Simulation summary

At the DD-RSH-CAM level, Ru on Ga's site in Ga3AlP4 (space group P-43m) (an ordered alloy) shows a distance from the Ru atom to its nearest neighbour, P (charge -2) of 2.33 Å and a displacement of the Ru atom from the lattice site (charge -2) of 0.01 Å.